Simulation summary

| crystal | symmetry | method | bulk modulus [GPa] |
|---|---|---|---|
| CrInSe$_3$ | Cmc2$_1$ | r2SCAN+rVV10 | 40 |
| NiSn | P6/mmm | r²SCAN | 125 |